Simulation summary

[PBEsol] ZrSn3Te8 (zirconium tin telluride) (#166): N(E) within ~0.4 eV of EF = 0.623 states/eV per atom
[LDA] Sc2Bi2AsCl (P3m1): N(E) within ~0.4 eV of EF = 0.762 states/eV per atom
[r2SCAN] Pd3As (palladium arsenide) (#82): N(E) within ~0.4 eV of EF = 0.413 states/eV per atom
[PBEsol] InTlK2O2Se2 (#25): N(E) within ~0.4 eV of EF = 0.205 states/eV per atom
[r2SCAN] chromium ferrite (Fe2CrO4) (#74): N(E) within ~0.4 eV of EF = 0.447 states/eV per atom, spin polarization near EF = 15.62 %, largest on-site spin moment = 3.777 Bohr magnetons
[r²SCAN+D3(BJ)] AgCu6In5 intermetallic (#156): N(E) within ~0.4 eV of EF = 0.335 states/eV per atom
[PBE] MnFeSb (manganese iron antimonide) (#129), at the lattice parameters of MnFeAs: N(E) within ~0.4 eV of EF = 0.936 states/eV per atom, largest on-site spin moment = 2.452 Bohr magnetons
[PBEsol] NbCo2NiSi2 (niobium cobalt nickel silicide) (#31), at the lattice parameters of VCo2NiSi2: N(E) within ~0.4 eV of EF = 0.678 states/eV per atom
[optB88-vdW] VHf3CN3 (#38), ↑↓↑↓ spin stacking of (001) planes: N(E) within ~0.4 eV of EF = 0.379 states/eV per atom, largest on-site spin moment = 0.672 Bohr magnetons
[PBEsol] ordered WGe0.5Si0.5O4 (#47): N(E) within ~0.4 eV of EF = 0.296 states/eV per atom
[r2SCAN] MnGa4 intermetallic (#229) (remark: doubtful): N(E) within ~0.4 eV of EF = 0.238 states/eV per atom
[TPSS] Nb4CN3 (#25): N(E) within ~0.4 eV of EF = 0.316 states/eV per atom
[PBEsol] SrSiAs (#146): N(E) within ~0.4 eV of EF = 0.413 states/eV per atom
[PBEsol] MoCoNi2 intermetallic (#47) (remark: not the ground state): N(E) within ~0.4 eV of EF = 1.286 states/eV per atom, largest on-site spin moment = 0.970 Bohr magnetons
[r2SCAN] Al6N5P (P3m1): N(E) within ~0.4 eV of EF = 0.046 states/eV per atom
[PBE] Ta5HfC6 (tantalum hafnium carbide) (#164): N(E) within ~0.4 eV of EF = 0.300 states/eV per atom
[PBE] ordered Si0.5Ge0.25Sn0.25 (#8), under biaxial strain of +1% in the (001) plane, other dimensions fixed: N(E) within ~0.4 eV of EF = 0.087 states/eV per atom, E(ε) − E(0) = 2.444 meV per atom, direction-averaged in-plane stress σip (positive for tension) = 1.516 GPa
[r2SCAN] ordered Si1.5Ge0.5C (#8): N(E) within ~0.4 eV of EF = 0.117 states/eV per atom
[PBEsol] Ni3Li3TeO8 (#166): N(E) within ~0.4 eV of EF = 0.239 states/eV per atom, spin polarization near EF = 71.93 %, largest on-site spin moment = 1.268 Bohr magnetons
[PBE] Re2MoO9 (P4/mmm), -1.2% biaxial strain in the (001) plane (remark: doubtful): N(E) within ~0.4 eV of EF = 0.169 states/eV per atom, E(ε) − E(0) = 8.662 meV per atom
[r2SCAN] ZrTa7Si8 (zirconium tantalum silicide) (#47): N(E) within ~0.4 eV of EF = 0.368 states/eV per atom
[PBEsol] ordered HfW0.5Mo1.5N3 (#156), pressurized to 4 GPa: N(E) within ~0.4 eV of EF = 0.346 states/eV per atom
[r2SCAN] Ta2Si4C5Ge (#156): N(E) within ~0.4 eV of EF = 0.313 states/eV per atom
[LDA] TiMoN2 (P-6m2), P-6m2 order with 12% unlike pairs: N(E) within ~0.4 eV of EF = 0.439 states/eV per atom
[rev-vdW-DF2] ZrTiVN3 (zirconium titanium vanadium nitride) (#164), P-3m1 ordering, 33% unlike pairs: N(E) within ~0.4 eV of EF = 0.553 states/eV per atom
[PBE+D3(BJ)] ordered Sn0.5Ge0.25Si0.25Te2 (#47): N(E) within ~0.4 eV of EF = 0.784 states/eV per atom
[AM05] TaTi2C2Si (P-6m2), +1.6% uniaxial strain along [11-20]: N(E) within ~0.4 eV of EF = 0.355 states/eV per atom
[WC] TaMn6Al3As3 (tantalum manganese aluminum arsenide) (#187), under biaxial strain of -3.6% in the (0001) plane: N(E) within ~0.4 eV of EF = 0.761 states/eV per atom, spin polarization near EF = 19.94 %, largest on-site spin moment = 1.859 Bohr magnetons
[PBEsol] Ti5MoIr6 intermetallic (#6), under biaxial strain of +1.5% in the (010) plane: N(E) within ~0.4 eV of EF = 0.727 states/eV per atom, E(ε) − E(0) = 7.551 meV per atom, direction-averaged in-plane stress σip (positive for tension) = 5.289 GPa
[TPSS] ZrHfCN (#10), P2/m ordering, 67% unlike pairs: N(E) within ~0.4 eV of EF = 0.236 states/eV per atom
[rSCAN] ordered NbAs0.25P0.75 (#25): N(E) within ~0.4 eV of EF = 0.223 states/eV per atom
[r²SCAN+rVV10] ordered Si3.5Ge0.5C3 (#160) (remark: doubtful: the k-mesh, or the interpolation on it, may be too coarse): N(E) within ~0.4 eV of EF = 0.113 states/eV per atom